Simulation summary

monoclinic InAl3As2SbP (Pm, no. 6) was studied in DFT (LDA), where its calculated minimum direct band gap equals 0.610 eV.
Within PET-OMAD-S (machine-learned potential), cubic CdAgRhH6 (F-43m, no. 216) is found to have a volume of 8.5 Å^3/atom.
tetragonal LaFeGe (I4_1md, no. 109) was studied in DFT (r2SCAN) (remark: not the ground state), where its magnetic moment equals 0.92 Bohr magnetons per atom.
Within DFT (LDA), tetragonal LaYV2O8 (I-4m2, no. 119) is found to have a calculated band-gap energy of 2.98 eV.
Ta3AuZn2 (P4/mmm) was studied in DFT-PBEsol, where its elastic stiffness constant C33 equals 255.9 GPa, its elastic stiffness constant C44 equals 133.4 GPa, its VRH Poisson's ratio equals 0.310, its isotropic aggregate VP equals 4.418 km/s, its transverse wave speed cT in a polycrystalline solid equals 2.319 km/s and its Debye temperature from elastic constants equals 306.9 K.
WRuCoNi (Pmmm) (+3% biaxial strain in the (001) plane) was studied in DFT (r2SCAN), where its calculated band-gap energy equals 0.00 eV.
Within DFT-PBEsol, BeZn3S3Te (P3m1) is found to have a frequency of the lowest Γ-point optical mode (negative values denote imaginary frequencies) of 38.20 cm⁻¹.
In4AsPBi2 (I-4) (+1.5% biaxial strain in the (001) plane, other dimensions held) was studied in DFT (r2SCAN) (remark: without LO-TO splitting), where its highest optical phonon frequency at Γ equals 279 cm⁻¹.
orthorhombic Sc3GeTe2 (Immm, no. 71) (same cell size and shape as Sc3SiTe2) was studied in DFT-PBEsol, where its calculated band-gap energy equals 0.00 eV.
Within rSCAN, rhombohedral LaCu (R-3m, no. 166) is found to have a density of states within about 0.2 eV of the Fermi energy of 1.191 states/eV per atom.
tetragonal Cs2MgI4 (I4/mmm, no. 139) was studied in DFT-PBEsol (remark: doubtful: two programs disagree under PBEsol), where its directionally averaged hole effective mass (harmonic mean) equals 0.857 m₀.
tetragonal Na2InAlSe4 (I-4, no. 82) was studied in PBEsol+D3(BJ) (remark: doubtful: it relaxed to a cell whose proportions differ from the given one's by over 8%), where its heat of formation equals -0.85 eV/atom.